Simulation summary

Calculations on monoclinic Hf2TaTe6 (C2/m) with r²SCAN+rVV10 yield a zz component of the Hf electric-field-gradient tensor in its principal axis system of -13.1 ×10²¹ V/m², an EFG asymmetry (Hf) of 0.18, a magnitude of CQ(Hf) of 1064 MHz, a highest NQR transition frequency for Hf of 227 MHz, a zz component of the Ta electric-field-gradient tensor in its principal axis system of -17.2 ×10²¹ V/m² and an EFG asymmetry (Ta) of 0.41.

With r²SCAN, we obtain for triclinic Y4Cu6MnS10 (P-1) an elastic stiffness constant C45 of -2.7 GPa, an elastic stiffness constant C46 of -5.5 GPa and an elastic stiffness constant C56 of 2.8 GPa.

With r²SCAN+rVV10, we obtain for hexagonal InTe (indium monotelluride) (P6_3/mmc) a zz component of the In electric-field-gradient tensor in its principal axis system of -0.51 ×10²¹ V/m², an EFG asymmetry (In) of 0.00, a magnitude of CQ(In) of 9.60 MHz, a highest NQR transition frequency for In of 1.60 MHz, a zz component of the Te electric-field-gradient tensor in its principal axis system of 5.23 ×10²¹ V/m² and an EFG asymmetry (Te) of 0.00.

Calculations on orthorhombic Rb3TaTe2Se2 (Fmm2) with r²SCAN+rVV10 yield a hole effective mass along the b axis of 0.64 m0, a mh* along c of 1.1 m0 and a hole eff. mass (a direction) of 3.2 m0.

With r²SCAN, we obtain for tetragonal PdAg4Au5 (P4/mmm) a reflectivity for light of wavelength 450 nm of 45 %, a reflectivity for light of wavelength 550 nm of 71 %, a reflectivity for light of wavelength 633 nm of 76 % and a reflectivity for light of wavelength 650 nm of 77 %.

With r²SCAN, we obtain for monoclinic InGaSnO5 (P2/m) a K/G of 2.43, a longitudinal speed of sound of 6.25 km s⁻¹, a transverse elastic wave velocity vt of 3.23 km s⁻¹, an average sound velocity of 3.61 km s⁻¹, a Debye temperature θD of 459 K and a κph,min of 1.3 W/m-K.

Calculations on C10H10N2O4 (P-1) with r²SCAN+rVV10 yield an occupation n_2p per N atom of 3.7 and a mean energy of the filled nitrogen 2p states measured from the valence band edge of -2.74 eV.

Calculations on MgZnHfO4 (Imma) with HSE yield a computed minimum direct energy gap of 5.07 eV, a computed Eg (with SOC) of 5.06 eV and a computed Eg^dir (with SOC) of 5.06 eV.

With r²SCAN, we obtain for La2Ni4SnAs3 (P-4m2) a DOS at the Fermi level (SOC included) of 0.55 per eV per atom.

With r²SCAN, we obtain for tetragonal Au2ZnIn (P4mm) an electronic DOS at the Fermi energy of 0.24 per eV per atom.

With r²SCAN, we obtain for tetragonal Rh2NiSb (I4/mmm) an occupation n_5p per Sb atom of 3.2 and a mean energy of the filled antimony 5p states measured from the Fermi level of -5.19 eV.

Calculations on ScZr5Al2 (Pbam) with r²SCAN yield a partial DOS of Sc 3d states at EF per eV and Sc atom of 0.86, a partial DOS of Zr 4d states at EF per eV and Zr atom of 1.01 and a partial DOS of Al 3p states at EF per eV and Al atom of 0.19.

With r²SCAN, we obtain for V6InGa (Pm-3) an unscreened Drude ħω_p of 1.70 eV, a lowest plasmon frequency of 18.23 eV, a solar absorptivity of the opaque material of 43 %, a visible light transmittance of a 10 nm film of 16 % and an interband ε2 averaged over 800–2500 nm of 42.

With r²SCAN, we obtain for orthorhombic La2In2Ge (Cmcm) a d ln μ/d ln V of the magnetic moment μ of -1.33 and a bulk modulus under hydrostatic loading of 61.0 GPa.

Calculations on orthorhombic Ba2Bi (Pnma) with r²SCAN+rVV10 yield a partial DOS of Ba 5d states at EF per eV and Ba atom of 0.080, a partial DOS of Bi 6s states at EF per eV and Bi atom of 0.001 and a partial DOS of Bi 6p states at EF per eV and Bi atom of 0.030.

Calculations on rhombohedral BaSrIn2Cl6 (R3) with r²SCAN+rVV10 yield a valence-band hole effective mass within the ab plane of 2.1 m0 and a mh* along c of 2.2 m0.

With r²SCAN+rVV10, we obtain for monoclinic Ca6Ge2NS (P2_1/c) a Js of 0.039 T and a degree of spin polarisation at the Fermi energy of -53 %.

Calculations on lovozerite-type Na8ZrSi6O18 with HSE yield a computed energy band gap of 6.3 eV.

Calculations on tetragonal Ta2Ni9Ga (P4/mmm) with r²SCAN yield a mean atoms-in-molecules (AIM) basin volume for Ta of 12.3 Å³, a mean atoms-in-molecules (AIM) basin volume for Ni of 11.6 Å³ and a mean atoms-in-molecules (AIM) basin volume for Ga of 11.5 Å³.

With r²SCAN+rVV10, we obtain for monoclinic PbC10N2H8Br2 (C2/m) a rigidity modulus of 7.4 GPa, a Young modulus of 19.6 GPa, a Poisson's ratio of 0.32, a calculated density of 2.83 g/cm^3, a bulk modulus under hydrostatic loading of 14.2 GPa and a universal elastic anisotropy (AU) of 27.

Calculations on BaMgZn2Al2 (P-3m1) with r²SCAN yield an elastic stiffness constant C11 of 106 GPa, an elastic stiffness constant C12 of 35.1 GPa, an elastic stiffness constant C13 of 23.1 GPa, an elastic stiffness constant C33 of 84.2 GPa, an elastic stiffness constant C44 of 20.7 GPa and an elastic stiffness constant C14 of -4.9 GPa.

Calculations on VRh4Zn2Sn (P4/mmm) with r²SCAN yield an occupation n_3d per V atom of 3.7, a mean energy of the filled vanadium 3d states measured from the Fermi level of -2.24 eV, an occupation n_4d per Rh atom of 8.6, a mean energy of the filled rhodium 4d states measured from the Fermi level of -2.93 eV, an occupation n_3d per Zn atom of 10 and a mean energy of the filled zinc 3d states measured from the Fermi level of -7.45 eV.

Calculations on orthorhombic NiPt3Al2 (Cmmm) with r²SCAN yield an interband ε2 averaged over 800–2500 nm of 35.

With r²SCAN shifted to the HSE06 gap, we obtain for cubic Rb2AgLuF6 (Fm-3m) a refractive index in the long-wavelength limit of 1.49, a high-frequency dielectric constant of 2.22, a 589 nm refractive index of 1.50, a constringence of 78, a direct absorption edge (α = 1 μm⁻¹) of 5.66 eV and a computed offset of the absorption onset above the band gap of 0.93 eV.

With HSE, we obtain for monoclinic C16H11NOS (Cc) a computed minimum direct energy gap of 3.20 eV and a computed Eg (with SOC) of 3.15 eV.

With r²SCAN+rVV10, we obtain for CsCoZrSe3 (P21/m) a formation enthalpy of -1.3 eV/atom.

Calculations on tetragonal AgBS2O8 (P4/ncc) with r²SCAN yield an occupation n_2p per O atom of 4.8 and a mean energy of the filled oxygen 2p states measured from the valence band edge of -3.67 eV.

With r²SCAN, we obtain for rhombohedral Y3Fe8Al (R3m) a mean atoms-in-molecules (AIM) basin volume for Y of 14.7 Å³, a mean atoms-in-molecules (AIM) basin volume for Fe of 16.2 Å³ and a mean atoms-in-molecules (AIM) basin volume for Al of 16.4 Å³.

Calculations on trigonal AgZnScCl6 (P-31c) with r²SCAN yield a valence-band hole effective mass within the ab plane of 2.5 m0 and a mh* along c of 1.7 m0.

With r²SCAN+rVV10, we obtain for monoclinic Y4CICl4 (C2/m) a formation enthalpy of -1.9 eV/atom.

With HSE, we obtain for monoclinic Mn5VO8 (C2/m) a computed minimum direct energy gap of 2.59 eV.

Calculations on tetragonal Ti2WSi2 (P4/mbm) with r²SCAN yield a cell volume per atom of 15 Å3/atom.